We ran HSE06 + transition-state theory with a kT/h prefactor on vacant O site near the boundary between non-crystalline Al2O3 and non-crystalline InGaZnO4 (0.4 Å into the amorphous Al2O3 from interface 2, total charge 0, reaction: the O vacancy + H2 → 2 H on its cations) (remark: one path at one site in one model; the H2 is bound to the site; not checked against measurements) and found that its log10 of the ZPE-corrected reverse rate constant in s⁻¹ at 125 °C is 1.1 and its log10 of the ZPE-corrected reverse rate constant in s⁻¹ at 400 °C is 6.2.